Calculated properties

With r²SCAN+rVV10, we obtain for triclinic C30H18O6 (space group P-1) an electron DOS mass m_de of 4.8 m0, an effective density of states in the conduction band at 300 K of 2.6e+20 per cm³, an energy offset of the second conduction band from the first of 0.22 eV, an effective mass (holes) of 1.5 m0, a m*_DOS,h of 3.8 m0 and an effective DOS N_v (T = 300 K) of 1.9e+20 per cm³. Calculations on trigonal K3RuCl2F6 (space group P-3m1) with r²SCAN yield an electron DOS mass m_de of 43 m0, an effective density of states in the conduction band at 300 K of 7.2e+21 per cm³, an energy of the next same-spin conduction band above the lowest conduction band of 0.00 eV, an effective mass (holes) of 19 m0, a m*_DOS,h of 18 m0 and an effective DOS N_v (T = 300 K) of 1.9e+21 per cm³. With r²SCAN+rVV10, we obtain for monoclinic C10H22N2O (space group C2/c) an electron DOS mass m_de of 0.73 m0, an effective density of states in the conduction band at 300 K of 1.6e+19 per cm³, an energy offset of the second conduction band from the first of 0.30 eV, an effective mass (holes) of 7.4 m0, a m*_DOS,h of 8.7 m0 and an effective DOS N_v (T = 300 K) of 6.4e+20 per cm³. With r²SCAN+rVV10, we obtain for monoclinic C16H12I2N4 (space group P21/c) an electron DOS mass m_de of 13 m0, an effective density of states in the conduction band at 300 K of 1.1e+21 per cm³, an energy offset of the second conduction band from the first of 0.00 eV, an effective mass (holes) of 2.3 m0, a m*_DOS,h of 5.9 m0 and an effective DOS N_v (T = 300 K) of 3.6e+20 per cm³. Calculations on LiBiPt2O4 (space group P4/nmm) with r²SCAN yield an electron DOS mass m_de of 0.60 m0, an effective density of states in the conduction band at 300 K of 1.2e+19 per cm³, an energy offset of the second conduction band from the first of 0.00 eV, an effective mass (holes) of 0.51 m0, a m*_DOS,h of 0.50 m0 and an effective DOS N_v (T = 300 K) of 8.9e+18 per cm³. Calculations on rhombohedral TlReF6 (space group R-3m) with r²SCAN yield an electron DOS mass m_de of 4.7 m0, an effective density of states in the conduction band at 300 K of 2.6e+20 per cm³, an energy of the next same-spin conduction band above the lowest conduction band of 2.87 eV, an energy offset to the CBM of the other spin channel of 0.85 eV, an effective mass (holes) of 8.3 m0 and a m*_DOS,h of 12 m0. With r²SCAN+U, we obtain for sarcopside-type Co3(PO4)2 (space group P21/c) an electron DOS mass m_de of 8.5 m0, an effective density of states in the conduction band at 300 K of 6.3e+20 per cm³, an energy of the next same-spin conduction band above the lowest conduction band of 0.00 eV, an energy offset to the CBM of the other spin channel of 0.18 eV, an effective mass (holes) of 7.8 m0 and a m*_DOS,h of 6.4 m0. With r²SCAN, we obtain for Sn3(AsO4)F3 (space group R3) an electron DOS mass m_de of 4.6 m0, an effective density of states in the conduction band at 300 K of 2.4e+20 per cm³, an energy offset of the second conduction band from the first of 0.30 eV, an effective mass (holes) of 4.2 m0, a m*_DOS,h of 9.6 m0 and an effective DOS N_v (T = 300 K) of 7.5e+20 per cm³. With r²SCAN, we obtain for VSbO4 (space group P21/c) an electron DOS mass m_de of 7.7 m0, an effective density of states in the conduction band at 300 K of 5.3e+20 per cm³, an energy of the next same-spin conduction band above the lowest conduction band of 0.37 eV, an effective mass (holes) of 4.0 m0, a m*_DOS,h of 6.5 m0 and an effective DOS N_v (T = 300 K) of 4.1e+20 per cm³. With r²SCAN, we obtain for monoclinic NaGdPdO3 (space group C2/m) an electron DOS mass m_de of 3.7 m0, an effective density of states in the conduction band at 300 K of 1.8e+20 per cm³, an energy of the next same-spin conduction band above the lowest conduction band of 0.14 eV, an effective mass (holes) of 1.3 m0, a m*_DOS,h of 6.2 m0 and an effective DOS N_v (T = 300 K) of 3.9e+20 per cm³. Calculations on trigonal CsAgSnCl6 (space group P312) with r²SCAN+rVV10 yield an electron DOS mass m_de of 1.4 m0, an effective density of states in the conduction band at 300 K of 4.2e+19 per cm³, an energy offset of the second conduction band from the first of 2.46 eV, an effective mass (holes) of 22 m0, a m*_DOS,h of 22 m0 and an effective DOS N_v (T = 300 K) of 2.6e+21 per cm³. With r²SCAN, we obtain for monoclinic GaS2BrO8 (space group C2/m) an electron DOS mass m_de of 2.6 m0, an effective density of states in the conduction band at 300 K of 1.1e+20 per cm³, an energy offset of the second conduction band from the first of 2.13 eV, an effective mass (holes) of 3.4 m0, a m*_DOS,h of 6.1 m0 and an effective DOS N_v (T = 300 K) of 3.8e+20 per cm³. With r²SCAN, we obtain for cubic Ba2PaIrO6 (space group Fm-3m) an electron DOS mass m_de of 41 m0, an effective density of states in the conduction band at 300 K of 6.6e+21 per cm³, an energy offset of the second conduction band from the first of 0.50 eV, an effective mass (holes) of 1.3 m0, a m*_DOS,h of 8.3 m0 and an effective DOS N_v (T = 300 K) of 6.1e+20 per cm³. With r²SCAN, we obtain for monoclinic RbK2PdF6 (space group P21/c) an electron DOS mass m_de of 8.8 m0, an effective density of states in the conduction band at 300 K of 6.5e+20 per cm³, an energy of the next same-spin conduction band above the lowest conduction band of 0.00 eV, an energy offset to the CBM of the other spin channel of 0.54 eV, an effective mass (holes) of 14 m0 and a m*_DOS,h of 14 m0. Calculations on Mg30FeVO32 (space group P4/mmm) with r²SCAN+U yield an electron DOS mass m_de of 20 m0, an effective density of states in the conduction band at 300 K of 2.3e+21 per cm³, an energy of the next same-spin conduction band above the lowest conduction band of 0.00 eV, an energy offset to the CBM of the other spin channel of 0.13 eV, a m*_DOS,h of 22 m0 and an effective DOS N_v (T = 300 K) of 2.6e+21 per cm³. With r²SCAN+U, we obtain for monoclinic Fe3OF5 (space group Pm) an electron DOS mass m_de of 15 m0, an effective density of states in the conduction band at 300 K of 1.4e+21 per cm³, an energy of the next same-spin conduction band above the lowest conduction band of 0.01 eV, an energy offset to the CBM of the other spin channel of 0.10 eV, an effective mass (holes) of 13 m0 and a m*_DOS,h of 13 m0. Calculations on monoclinic MgMn4O8 (space group Pm) with r²SCAN+U yield an electron DOS mass m_de of 5.6 m0, an effective density of states in the conduction band at 300 K of 3.3e+20 per cm³, an energy of the next same-spin conduction band above the lowest conduction band of 0.13 eV, an effective mass (holes) of 5.5 m0, a m*_DOS,h of 7.2 m0 and an effective DOS N_v (T = 300 K) of 4.9e+20 per cm³. Calculations on TlNpS2Cl (space group P21/m) with r²SCAN+rVV10 yield an electron DOS mass m_de of 12 m0, an effective density of states in the conduction band at 300 K of 1.1e+21 per cm³, an energy of the next same-spin conduction band above the lowest conduction band of 0.00 eV, an effective mass (holes) of 3.2 m0, a m*_DOS,h of 4.7 m0 and an effective DOS N_v (T = 300 K) of 2.5e+20 per cm³. Calculations on triclinic C10H12CdN10O12 (space group P-1) with r²SCAN+rVV10 yield an electron DOS mass m_de of 11 m0, an effective density of states in the conduction band at 300 K of 8.7e+20 per cm³, an energy offset of the second conduction band from the first of 0.02 eV, an effective mass (holes) of 4.6 m0, a m*_DOS,h of 7.1 m0 and an effective DOS N_v (T = 300 K) of 4.8e+20 per cm³. Calculations on tetragonal K2YbMgP2 (space group P-4m2) with r²SCAN+rVV10 yield an electron DOS mass m_de of 0.52 m0, an effective density of states in the conduction band at 300 K of 9.5e+18 per cm³, an energy offset of the second conduction band from the first of 0.00 eV and an energy separation between the two highest valence bands of 0.00 eV. With r²SCAN, we obtain for monoclinic BaAlF5 (space group C2/c) an electron DOS mass m_de of 0.91 m0, an effective density of states in the conduction band at 300 K of 2.2e+19 per cm³, an energy offset of the second conduction band from the first of 0.77 eV, an effective mass (holes) of 8.5 m0, a m*_DOS,h of 11 m0 and an effective DOS N_v (T = 300 K) of 9e+20 per cm³. Calculations on Li2BaCaP2 (space group P-3m1) with r²SCAN yield an electron DOS mass m_de of 1.5 m0, an effective density of states in the conduction band at 300 K of 4.7e+19 per cm³, an energy offset of the second conduction band from the first of 1.27 eV, an effective mass (holes) of 0.34 m0, a m*_DOS,h of 0.40 m0 and an effective DOS N_v (T = 300 K) of 6.3e+18 per cm³. With r²SCAN+rVV10, we obtain for monoclinic NaPb2CeTe4 (space group P2/m) an electron DOS mass m_de of 4.6 m0, an effective density of states in the conduction band at 300 K of 2.5e+20 per cm³, an energy of the next same-spin conduction band above the lowest conduction band of 0.00 eV, an energy offset to the CBM of the other spin channel of 0.52 eV, a m*_DOS,h of 18 m0 and an effective DOS N_v (T = 300 K) of 2e+21 per cm³. With r²SCAN+U+rVV10, we obtain for RbHg2MnCl8 (space group P-1) an electron DOS mass m_de of 5.5 m0, an effective density of states in the conduction band at 300 K of 3.3e+20 per cm³, an energy of the next same-spin conduction band above the lowest conduction band of 1.68 eV, an effective mass (holes) of 6.5 m0, a m*_DOS,h of 6.6 m0 and an effective DOS N_v (T = 300 K) of 4.2e+20 per cm³.